Calculated properties

Formula, Symmetry, System, Method, Result
AgRbSe, P6₃/mmc, temperature: 300, "Boltzmann equation in PET-MAD, on a structure that the potential relaxed and DFT didn't", "mean lattice thermal conductivity at 300 K by the Boltzmann equation in a learned potential 1.36 W/(m K); lattice thermal conductivity in its best direction at 300 K by the Boltzmann equation in a learned potential 1.61 W/(m K); lattice thermal conductivity in its worst direction at 300 K by the Boltzmann equation in a learned potential 0.85 W/(m K); ratio of the best direction's lattice thermal conductivity to the worst's at 300 K by the Boltzmann equation in a learned potential 1.89; mean lattice thermal conductivity with one isotope of each element at 300 K by the Boltzmann equation in a learned potential 1.37 W/(m K); mean width of the phonons, as a share of their frequency, at 300 K by the Boltzmann equation in a learned potential 3.30 %"
LaSbSiO₆, P6̄c2, temperature: 300, "Boltzmann equation in PET-MAD, on a structure that the potential relaxed and DFT didn't", "mean lattice thermal conductivity at 300 K by the Boltzmann equation in a learned potential 11.26 W/(m K); lattice thermal conductivity in its best direction at 300 K by the Boltzmann equation in a learned potential 11.43 W/(m K); lattice thermal conductivity in its worst direction at 300 K by the Boltzmann equation in a learned potential 10.90 W/(m K); ratio of the best direction's lattice thermal conductivity to the worst's at 300 K by the Boltzmann equation in a learned potential 1.05; mean lattice thermal conductivity with one isotope of each element at 300 K by the Boltzmann equation in a learned potential 11.29 W/(m K); mean width of the phonons, as a share of their frequency, at 300 K by the Boltzmann equation in a learned potential 0.95 %"
Bi₄ZrBa₄, P2₁/c, temperature: 300, "Boltzmann equation in PET-MAD, on a structure that the potential relaxed and DFT didn't", "mean lattice thermal conductivity at 300 K by the Boltzmann equation in a learned potential 0.32 W/(m K); lattice thermal conductivity in its best direction at 300 K by the Boltzmann equation in a learned potential 0.36 W/(m K); lattice thermal conductivity in its worst direction at 300 K by the Boltzmann equation in a learned potential 0.28 W/(m K); ratio of the best direction's lattice thermal conductivity to the worst's at 300 K by the Boltzmann equation in a learned potential 1.28; mean lattice thermal conductivity with one isotope of each element at 300 K by the Boltzmann equation in a learned potential 0.32 W/(m K); mean width of the phonons, as a share of their frequency, at 300 K by the Boltzmann equation in a learned potential 2.64 %"
Be₄ZnTe₅, R3m, temperature: 300, "Boltzmann equation in PET-MAD, on a structure that the potential relaxed and DFT didn't", "mean lattice thermal conductivity at 300 K by the Boltzmann equation in a learned potential 24.03 W/(m K); mean lattice thermal conductivity with one isotope of each element at 300 K by the Boltzmann equation in a learned potential 29.65 W/(m K); mean width of the phonons, as a share of their frequency, at 300 K by the Boltzmann equation in a learned potential 0.50 %; share of the lattice thermal conductivity that is tunnelling between modes at 300 K by the Boltzmann equation in a learned potential 2.15 %; share of the heat-carrying phonons' scattering that is by four-phonon collisions at 300 K by the Boltzmann equation in a learned potential 11.3 %; free path beyond which half of the heat is carried at 300 K by the Boltzmann equation in a learned potential 95.2 nm"
Be₂SeS, I4̄2d, temperature: 300, "Boltzmann equation in PET-MAD, on a structure that the potential relaxed and DFT didn't", "mean lattice thermal conductivity at 300 K by the Boltzmann equation in a learned potential 53.59 W/(m K); lattice thermal conductivity in its best direction at 300 K by the Boltzmann equation in a learned potential 54.25 W/(m K); lattice thermal conductivity in its worst direction at 300 K by the Boltzmann equation in a learned potential 53.27 W/(m K); ratio of the best direction's lattice thermal conductivity to the worst's at 300 K by the Boltzmann equation in a learned potential 1.02; mean lattice thermal conductivity with one isotope of each element at 300 K by the Boltzmann equation in a learned potential 67.14 W/(m K); mean width of the phonons, as a share of their frequency, at 300 K by the Boltzmann equation in a learned potential 0.26 %"
Pd₃CaO₄, Pm3̄n, temperature: 300, "Boltzmann equation in PET-MAD, on a structure that the potential relaxed and DFT didn't", "mean lattice thermal conductivity at 300 K by the Boltzmann equation in a learned potential 11.14 W/(m K); lattice thermal conductivity in its best direction at 300 K by the Boltzmann equation in a learned potential 11.14 W/(m K); lattice thermal conductivity in its worst direction at 300 K by the Boltzmann equation in a learned potential 11.14 W/(m K); ratio of the best direction's lattice thermal conductivity to the worst's at 300 K by the Boltzmann equation in a learned potential 1.00; mean lattice thermal conductivity with one isotope of each element at 300 K by the Boltzmann equation in a learned potential 11.64 W/(m K); mean width of the phonons, as a share of their frequency, at 300 K by the Boltzmann equation in a learned potential 1.58 %"
Cu3AgP8, P21, temperature: 300, "Boltzmann equation in PET-MAD, on a structure that the potential relaxed and DFT didn't", "mean lattice thermal conductivity at 300 K by the Boltzmann equation in a learned potential 0.79 W/(m K); lattice thermal conductivity in its best direction at 300 K by the Boltzmann equation in a learned potential 1.00 W/(m K); lattice thermal conductivity in its worst direction at 300 K by the Boltzmann equation in a learned potential 0.46 W/(m K); ratio of the best direction's lattice thermal conductivity to the worst's at 300 K by the Boltzmann equation in a learned potential 2.15; mean lattice thermal conductivity with one isotope of each element at 300 K by the Boltzmann equation in a learned potential 0.79 W/(m K); mean width of the phonons, as a share of their frequency, at 300 K by the Boltzmann equation in a learned potential 3.90 %"
Sc2S3, Fddd, temperature: 300, "Boltzmann equation in PET-MAD, on a structure that the potential relaxed and DFT didn't", "mean lattice thermal conductivity at 300 K by the Boltzmann equation in a learned potential 5.50 W/(m K); lattice thermal conductivity in its best direction at 300 K by the Boltzmann equation in a learned potential 5.95 W/(m K); lattice thermal conductivity in its worst direction at 300 K by the Boltzmann equation in a learned potential 4.91 W/(m K); ratio of the best direction's lattice thermal conductivity to the worst's at 300 K by the Boltzmann equation in a learned potential 1.21; mean lattice thermal conductivity with one isotope of each element at 300 K by the Boltzmann equation in a learned potential 5.52 W/(m K); mean width of the phonons, as a share of their frequency, at 300 K by the Boltzmann equation in a learned potential 1.08 %"